DFT results

r2SCAN meta-GGA run on Mg3N2 (space group P63/mmc, no. 194), at 300 kelvin finished: frequency below which heat is carried in 100 nm grains (50%) = 159 cm-1, frequency below which heat is carried in 100 nm grains (90%) = 359 cm-1
r²SCAN+rVV10 run on AsP3 (space group Pm, no. 6), at 600 kelvin finished: frequency below which heat is carried in 100 nm grains (50%) = 105 cm-1, frequency below which heat is carried in 100 nm grains (90%) = 238 cm-1
r2SCAN meta-GGA run on AlSbO4 (space group I41md, no. 109), at 300 kelvin finished: frequency below which heat is carried in 100 nm grains (50%) = 139 cm-1, frequency below which heat is carried in 100 nm grains (90%) = 318 cm-1
r²SCAN+U run on Ba2FeTaO6 (space group Fm-3m), at 600 K finished: frequency below which heat is carried in 100 nm grains (50%) = 107 cm-1, frequency below which heat is carried in 100 nm grains (90%) = 337 cm-1
r2SCAN meta-GGA run on Tb2Cu(SO4)2(TeO3)2 (space group P-1), at 600 K finished: frequency below which heat is carried in 100 nm grains (50%) = 48 cm-1, frequency below which heat is carried in 100 nm grains (90%) = 404 cm-1
r2SCAN meta-GGA run on Pd25Ge9 (space group P-3, no. 147), at 300 kelvin finished: frequency below which heat is carried in 100 nm grains (50%) = 36 cm-1, frequency below which heat is carried in 100 nm grains (90%) = 130 cm-1
r2SCAN meta-GGA run on Cu2SiSe3 (space group Cmc21, no. 36), at 600 kelvin finished: frequency below which heat is carried in 100 nm grains (50%) = 37 cm-1, frequency below which heat is carried in 100 nm grains (90%) = 88 cm-1
r2SCAN meta-GGA run on Tl6TeO12 (space group R-3, no. 148), at 300 kelvin finished: frequency below which heat is carried in 100 nm grains (50%) = 46 cm-1, frequency below which heat is carried in 100 nm grains (90%) = 333 cm-1
r2SCAN meta-GGA run on HfTi2Pt4Sb4 (space group I-42m), at 300 K finished: frequency below which heat is carried in 100 nm grains (50%) = 55 cm-1, frequency below which heat is carried in 100 nm grains (90%) = 118 cm-1
r²SCAN+U run on FeRhF6 (space group R-3, no. 148), at 600 kelvin finished: frequency below which heat is carried in 100 nm grains (50%) = 83 cm-1, frequency below which heat is carried in 100 nm grains (90%) = 218 cm-1
r²SCAN+U run on Ni2FePdO6 (space group R3, no. 146), at 600 kelvin finished: frequency below which heat is carried in 100 nm grains (50%) = 100 cm-1, frequency below which heat is carried in 100 nm grains (90%) = 225 cm-1
r2SCAN meta-GGA run on Sm2SiO4Te (space group Pbcm, no. 57), at 600 kelvin finished: frequency below which heat is carried in 100 nm grains (50%) = 65 cm-1, frequency below which heat is carried in 100 nm grains (90%) = 291 cm-1
r2SCAN meta-GGA run on BaCuMgF7 (space group P21/c, no. 14), at 300 kelvin finished: frequency below which heat is carried in 100 nm grains (50%) = 49 cm-1, frequency below which heat is carried in 100 nm grains (90%) = 202 cm-1
r²SCAN+rVV10 run on Cs3Sr2USe6 (space group C2/m, no. 12), at 600 kelvin finished: frequency below which heat is carried in 100 nm grains (50%) = 33 cm-1, frequency below which heat is carried in 100 nm grains (90%) = 92 cm-1
r2SCAN meta-GGA run on Sr2Cu2ZrSe5 (space group C2/m), at 300 K finished: frequency below which heat is carried in 100 nm grains (50%) = 53 cm-1, frequency below which heat is carried in 100 nm grains (90%) = 112 cm-1
r²SCAN+U run on La2MnGaO6 (space group P21/c), at 600 K finished: frequency below which heat is carried in 100 nm grains (50%) = 64 cm-1, frequency below which heat is carried in 100 nm grains (90%) = 410 cm-1
r2SCAN meta-GGA run on TaMnIrAl (space group F-43m), at 600 K finished: frequency below which heat is carried in 100 nm grains (50%) = 99 cm-1, frequency below which heat is carried in 100 nm grains (90%) = 171 cm-1
r²SCAN+rVV10 run on chalcopyrite LiGaTe2, at 300 kelvin finished: frequency below which heat is carried in 100 nm grains (50%) = 39 cm-1, frequency below which heat is carried in 100 nm grains (90%) = 82 cm-1
r2SCAN meta-GGA run on MgBeS2 (space group Cm), at 600 K finished: frequency below which heat is carried in 100 nm grains (50%) = 110 cm-1, frequency below which heat is carried in 100 nm grains (90%) = 246 cm-1
r2SCAN meta-GGA run on Y2AgAuO4 (space group P-6m2, no. 187), at 600 kelvin finished: frequency below which heat is carried in 100 nm grains (50%) = 79 cm-1, frequency below which heat is carried in 100 nm grains (90%) = 228 cm-1
r2SCAN meta-GGA run on defect chalcopyrite CdAl2S4 (space group I-4), at 600 K finished: frequency below which heat is carried in 100 nm grains (50%) = 49 cm-1, frequency below which heat is carried in 100 nm grains (90%) = 148 cm-1
r2SCAN meta-GGA run on Ga4CO4 (space group Cmc21, no. 36), at 600 kelvin finished: frequency below which heat is carried in 100 nm grains (50%) = 78 cm-1, frequency below which heat is carried in 100 nm grains (90%) = 194 cm-1
r2SCAN meta-GGA run on hexagonal BaAl2O4 (space group P63), at 300 K finished: frequency below which heat is carried in 100 nm grains (50%) = 237 cm-1, frequency below which heat is carried in 100 nm grains (90%) = 551 cm-1
r2SCAN meta-GGA run on NdY3S6 (space group P21/m, no. 11), at 300 kelvin finished: frequency below which heat is carried in 100 nm grains (50%) = 66 cm-1, frequency below which heat is carried in 100 nm grains (90%) = 146 cm-1
r2SCAN meta-GGA run on half-Heusler ZrNiGe, at 300 kelvin finished: frequency below which heat is carried in 100 nm grains (50%) = 132 cm-1, frequency below which heat is carried in 100 nm grains (90%) = 208 cm-1
r2SCAN meta-GGA run on PdCrO4 (space group Cmmm, no. 65), at 600 kelvin finished: frequency below which heat is carried in 100 nm grains (50%) = 156 cm-1, frequency below which heat is carried in 100 nm grains (90%) = 319 cm-1
r2SCAN meta-GGA run on MgCdS2 (space group Pna21, no. 33), at 300 kelvin finished: frequency below which heat is carried in 100 nm grains (50%) = 44 cm-1, frequency below which heat is carried in 100 nm grains (90%) = 153 cm-1
r²SCAN+rVV10 run on CaY2Te4 (space group Imma, no. 74), at 300 kelvin finished: frequency below which heat is carried in 100 nm grains (50%) = 54 cm-1, frequency below which heat is carried in 100 nm grains (90%) = 120 cm-1
r2SCAN meta-GGA run on ScGeNbO6 (space group P42nm, no. 102), at 600 kelvin finished: frequency below which heat is carried in 100 nm grains (50%) = 107 cm-1, frequency below which heat is carried in 100 nm grains (90%) = 300 cm-1
r2SCAN meta-GGA run on Yb2CuGe4O12 (space group P-1), at 600 K finished: frequency below which heat is carried in 100 nm grains (50%) = 60 cm-1, frequency below which heat is carried in 100 nm grains (90%) = 255 cm-1
r²SCAN+U run on BaNiAtO6 (space group C2, no. 5), at 600 kelvin finished: frequency below which heat is carried in 100 nm grains (50%) = 59 cm-1, frequency below which heat is carried in 100 nm grains (90%) = 202 cm-1
r²SCAN+U run on Ni4Ta2O9 (space group P-3c1, no. 165), at 300 kelvin finished: frequency below which heat is carried in 100 nm grains (50%) = 73 cm-1, frequency below which heat is carried in 100 nm grains (90%) = 190 cm-1